Calculated properties

| compound | symmetry | case | method | remark | formation energy relative to that of off-center Cl on Hf's site [eV] |
|---|---|---|---|---|---|
| orthorhombic AlHf | #63 | Cl at a vacancy of Al near Al on Hf's site | RPBE | not checked against measurements | -0.39 |